crystal & symmetry & case & theory & remark & result & experiment \\
\hline
LiAuTe & Fddd & +3% uniaxial strain along [010] & LDA & - & calculated band gap 1.10 eV & - \\
Al2PSb & R3m & (0001) biaxial strain, ε = -2% & r2SCAN+rVV10 & - & atomic volume 23.9 Å3/atom & - \\
B6P & R-3m & -1% biaxial strain in the (10-10) plane & PBEsol & - & min. optical phonon freq. at Γ (imag. as negative) 323.9 cm^-1; ε_∞ (isotropic average) 7.615; static refractive index n(0) averaged over directions 2.760 & unstrained B6P (R-3m): refractive index 2.8 (at 589 nm, in the basal plane, 300 K) \\
ZnSiO3 & C2/m & -1.5% uniaxial strain along [010] & AM05 & doubtful & hole conductivity effective mass (directional harmonic mean) 1.209 mₑ & - \\